L12 TiPd$_{3}$, +1.5% uniaxial strain along [111] by r2SCAN (remark: doubtful: the average over energy may be far from the value at the Fermi level itself, and can even change the other way) → average DOS within approximately ±0.2 eV of the Fermi level 0.524 states/eV per atom, Fermi velocity averaged over the Fermi surface 2.235 10⁵ m/s
ScAuGe (F-43m), +1.6% uniaxial strain along [111] by r2SCANh → calculated E$_{g}$ (direct) 1.226 eV
B2 La1 N2 Pt2 Y1 (P4mm) by PET-OMat-S (machine-learned potential) → ΔE$_{f}$ -1.16 eV per atom
Hf2 Ni1 Si2 (Immm) by r2SCAN → lowest optical-branch frequency at the BZ center (negative for an imaginary mode) 131.5 1/cm